Computed values

| compound | space group | system | functional | remark | result |
|---|---|---|---|---|---|
| CoNi2Al4 | C2/m | (100) surface, 8.8 Å film | vdW-DF3-opt2 | doubtful: the k-mesh, or the interpolation on it, may be too coarse | work function 4.41 eV |
| Ga₄MgYb | P6̄m2 | - | r2SCAN | - | lattice constant a 4.353 Å; lattice constant c 6.927 Å; density 6.957 g/cm³; mean distance to the nearest neighbour 2.689 Å; shortest distance between two atoms 2.591 Å |